{"formula": "the aqueous equilibrium [Cu(H2O)4]⁺ + CH5N ⇌ [Cu(CH5N)(H2O)3]⁺ + H2O", "case": "ligand, in any protonation state: methylamine", "xc": "PBE0-D3(BJ)/SMD//B3LYP-D4 with 12 explicit outer waters", "remark": "the same calculation in ωB97M-V/SMD missed its lab check; the method's mean absolute error on like measurements is 2.2 log units", "log10 of the binding constant at 25 °C": 6.3}
{"formula": "bare W(110)", "case": "reaction [S]* + Hf(MeCp)2Me(OMe) → Me* + [S]Hf(MeCp)2(OMe)* (Hf(MeCp)2Me(OMe) = methoxo(methyl)bis(methylcyclopentadienyl)hafnium) at a full inhibitor layer of butanethiol (bound by BuSH → C4H9* + S* + ½ H2; 2.7 per nm²), 1.48 nm² cell", "xc": "optB88-vdW//r2SCAN+rVV10", "remark": "not checked against measurements", "reaction energy (from the separated reactants to the adsorbed products) [eV]": 0.04, "reaction energy (from the separated reactants to the separated products) [eV]": 3.45}